{"compound": "monoclinic SrCa2Te2Se", "space_group": "C2/m", "method": "optB86b-vdW", "remark": "doubtful: it includes the strain energy of another functional's geometry", "SrCa2Te3–SrCa2Se3 mixing energy (P-3m1 endmembers as reference) [meV per atom]": 18.79}